{"formula": "Ge2SnN4", "sg": "R3m, rhombohedral", "xc": "DFT-r2SCAN", "remark": "doubtful", "average κL at room temperature [W/(m K)]": 22.86, "lattice contribution to the c-axis thermal conductivity at room temperature [W/(m K)]": 25.28, "lattice thermal conductivity (κxx + κyy + κzz)/3 at room temperature with one isotope per element [W/(m K)]": 23.72}
{"formula": "Ta2Zr2VN5", "sg": "P-6m2", "xc": "PET-OMat-S (machine-learned potential)", "remark": "without LO-TO splitting", "highest-frequency Γ mode without LO–TO splitting [1/cm]": 602}
{"formula": "Mn2AlB2 MAB phase", "xc": "DFT (LDA)", "net magnetization [μ_B/atom]": 0.13}
{"formula": "TiMo3S2Se6", "sg": "P3m1, trigonal", "xc": "rVV10", "volume per atom [A^3/atom]": 20.9}
{"formula": "Sr3PtO4", "sg": "I4/mmm, tetragonal", "xc": "DFT-HSE06", "density ρ [g/cm3]": 6.910, "average nearest-neighbour interatomic distance [angstrom]": 2.234, "lattice parameter along the a axis [angstrom]": 6.123, "cell parameter along the c axis [angstrom]": 6.691, "mean radius of the first coordination shell around the strontium site [angstrom]": 2.655}
{"formula": "V3N", "sg": "P6322", "xc": "HSEsol", "lowest optical phonon frequency at Γ (imaginary shown as negative) [1/cm]": -70.28}
{"formula": "SnS2", "sg": "Fd-3m, cubic", "case": "uniaxially strained by -3.6% along [001]", "xc": "CHGNet 0.3.0 (machine-learned potential)", "lowest optical phonon frequency at Γ (imaginary shown as negative) [1/cm]": 48.90}
{"formula": "CdSe", "sg": "P42/mnm, tetragonal", "case": "shear strain of +3.6% between the [110] and [001] directions", "xc": "bond-order (force field)", "lowest optical phonon frequency at Γ (imaginary shown as negative) [1/cm]": 23.05}
{"formula": "Na3Ag3Sb2", "sg": "R-3m, rhombohedral", "case": "uniaxially strained by +2% along [0001]", "xc": "DFT-r2SCAN", "theoretical VBM–CBM gap [eV]": 0.62}
{"formula": "AgInCl4", "sg": "I-4, tetragonal", "case": "under an applied pressure of 6 GPa", "xc": "DFT-HSE06", "remark": "doubtful: it relaxed to a cell whose proportions differ from the given one's by over 8%", "theoretical VBM–CBM gap [eV]": 3.68}
{"formula": "In5Ga2As3Bi4", "sg": "R3m, rhombohedral", "xc": "r2SCAN+SOC", "remark": "doubtful: it includes the strain energy of another functional's geometry", "ΔHf [eV atom⁻¹]": -0.13}
{"formula": "ordered YAgSe1.5S0.5", "sg": "Cm, monoclinic", "case": "under an applied pressure of 8 GPa", "xc": "DFT-r2SCAN", "low-frequency dielectric constant": 14.4}
{"formula": "CuAuCdGeS3Te", "sg": "P1", "xc": "DFT-HSE06", "remark": "without LO-TO splitting", "highest-frequency Γ mode without LO–TO splitting [1/cm]": 366}
{"formula": "CoSi2", "sg": "Cmce, orthorhombic", "xc": "PET-OMat-S (machine-learned potential)", "ΔHf [eV atom⁻¹]": -0.42, "measured": "CoSi2 (Fm-3m): formation enthalpy -24.6 kcal/mol (298 K)"}
{"formula": "Ge2S3", "sg": "R-3, rhombohedral", "xc": "DFT (LDA)", "remark": "doubtful: it relaxed to a cell whose proportions differ from the given one's by over 8%", "DOS within ~0.2 eV of EF [states/eV per atom]": 0.271, "G_VRH [GPa]": 22.27, "Young's modulus (Voigt–Reuss–Hill average) [GPa]": 59.18, "c11 [GPa]": 99.76, "c12 [GPa]": 61.88, "c13 [GPa]": 37.96, "measured": "Ge2S3 (amorphous): shear modulus 10.46 GPa (glass, listed for glass transition range)"}
{"formula": "Ag2Au", "sg": "Cmcm", "xc": "optB88-vdW", "theoretical VBM–CBM gap [eV]": 0.00}
{"formula": "B2 PdCu", "sg": "Pm-3m, cubic", "case": "ε_biax = -1% in the (111) plane", "xc": "SCAN", "DOS within ~0.2 eV of EF [states/eV per atom]": 0.868, "average Fermi velocity [10⁵ m/s]": 3.361, "E_strain [meV/atom]": 3.798, "mean in-plane stress σ∥ (positive = tensile) [GPa]": -3.821}
{"formula": "GaSiO3", "sg": "P-31m, trigonal", "case": "shear strain of +1.5% between the [0001] and [11-20] directions", "xc": "DFT-r2SCAN", "E_strain [meV/atom]": 0.354, "shearing stress (τ) [GPa]": 0.663}
{"formula": "Hf2GaAl", "sg": "Fm-3m", "xc": "DFT-r2SCAN", "density ρ [g/cm3]": 10.18, "average nearest-neighbour interatomic distance [angstrom]": 2.886, "lattice parameter along the a axis [angstrom]": 6.664, "⟨d⟩ from the Hf site to its 8 NNs [angstrom]": 2.886}
{"formula": "WMoRu3Ir3", "sg": "Amm2", "xc": "TM", "volume per atom [A^3/atom]": 14.1}
{"formula": "Ag2CuSnS4", "sg": "Fmm2, orthorhombic", "xc": "BEEF-vdW", "DOS within ~0.4 eV of EF [states/eV per atom]": 0.587}
{"formula": "BaLaI5", "sg": "C2/c, monoclinic", "xc": "DD-r2SCANH+SOC", "theoretical smallest valence-to-conduction band gap at the same k-point [eV]": 3.789}
{"formula": "ordered SrCuGe0.5Si0.5", "sg": "P4mm, tetragonal", "xc": "DFT-PBEsol", "room-temperature resistivity [μΩ·cm]": 29.3}
{"formula": "ordered Sn0.25Ge0.5Si0.25S2", "sg": "P-4, tetragonal", "xc": "PET-OMat-S (machine-learned potential)", "volume per atom [A^3/atom]": 26.2}